DFT results

compound, space group, experimental value, functional, remark, result
TaTc2Si, "Fm-3m, No. 225", -, r2SCAN, -, bulk modulus B0 274 GPa
KSrNbTcO6, "F-43m, No. 216", -, HSE06, -, calculated electronic band gap 1.32 eV
Yb2O3, P-3m1, Yb2O3 (Ia-3): density = 9170 kg/m³, r2SCAN+D4, -, volumetric mass density 10.32 g/cm³
NaCrP2Se6, C2, -, r2SCAN+rVV10, the magnetic order is undecided, maximum local magnetic moment 2.89 Bohr magnetons; magnetization 0.15 T; energy change from FM to the most stable non-FM ordering 0.0 meV per magnetic atom
Hg, "Fd-3m, No. 227", -, PBE, -, calculated Eg (direct) 0.87 eV
Mn2F5, Imma, -, r2SCAN+U, -, V/N 14.8 Å³ per atom
Li3Ga(BO3)2, "P-1, No. 2", -, HSE06, -, calculated Eg (direct) 6.35 eV
TiCoGa, "P-62m, No. 189", -, PBE, -, volumetric mass density 7.16 g/cm³; energy relative to competing phases -1 meV/atom; atomization energy per atom 4.81 eV atom⁻¹; density of states at the Fermi level 0.38 per eV per atom
Ta5W4Os9Rh2, I4/m, -, PBE, -, volumetric mass density 18.87 g/cm³; atomization energy per atom 8.18 eV atom⁻¹; density of states at the Fermi level 0.59 per eV per atom
Mg2TaN3, "Cmc21, No. 36", -, r2SCAN, -, calculated electronic band gap 3.42 eV
MgFeGe, "Pnma, No. 62", -, PBE, -, volumetric mass density 5.40 g/cm³; energy relative to competing phases 62 meV/atom; atomization energy per atom 3.51 eV atom⁻¹; density of states at the Fermi level 0.74 per eV per atom
Mg3PoSe2, "Cmc21, No. 36", -, r2SCAN+rVV10, -, volumetric mass density 4.17 g/cm³; atomization energy per atom 3.39 eV atom⁻¹
Nb2FeB2H, "P4/mbm, No. 127", -, r2SCAN, -, V/N 9.7 Å³ per atom
MnCu2Zn, "P4/mmm, No. 123", -, r2SCAN, -, magnetic moment per atom 0.00 Bohr magnetons per atom
Cs2NaAsO4, "P21/m, No. 11", -, PBE, -, volumetric mass density 4.37 g/cm³; energy relative to competing phases -11 meV/atom; atomization energy per atom 3.94 eV atom⁻¹
BeSO4, P3121, -, HSE06, -, calculated Eg (direct) 9.21 eV